First-principles data

When NbW₂MoSi₈ (P2/m) (+0.75% biaxial strain in the (010) plane) is calculated with LDA, the longest distance from Mo to its first shell of neighbours is 2.645 Å and the strain normal to the (010) plane is -0.555 %.